## VSe2, nanosheet, ε = +3% along the shortest lattice translation, zero transverse strain
PBEsol results
remark: doubtful
magnetization M: 0.2 μB/atom

## Fe6Co5Ni (Pmmm)
PBE results
magnetization M: 2.1 μB/atom